amorphous In-Zn mixed oxide with a molar In-to-Zn ratio of 5:1, In atom (bonded to 6 O; 3.08 Å from the defect) at interstitial H (charge +1; as a hydroxyl; nearest metals Zn at 2.4 Å, In at 2.6 Å, In at 2.7 Å, In at 3.0 Å and In at 3.1 Å)
functional: DFT (r2SCAN)
remark: not checked against measurements; a learned potential made the glass; without the cell's charged background, about 0.2 eV higher per unit of positive charge; with the core hole its sign may differ
In 1s XPS binding energy shift (initial-state approximation) referenced to the mean of all In sites in the defect-free film: 0.05 eV
In 1s BE shift (initial state only, same atom, defective minus pristine): 0.19 eV

amorphous In-Ga oxide (In:Ga = 3:1), In atom (bonded to 5 O; 2.79 Å from the defect) at an O vacancy (charge 0; the missing O was bonded to 3 In; nearest metals In at 1.6 Å, In at 2.2 Å, In at 2.6 Å, In at 2.8 Å and Ga at 3.0 Å)
functional: DFT (r2SCAN)
remark: not checked against measurements; a learned potential made the glass; with the core hole its sign may differ
In 1s XPS binding energy shift (initial-state approximation) referenced to the mean of all In sites in the defect-free film: 0.10 eV
In 1s BE shift (initial state only, same atom, defective minus pristine): 0.17 eV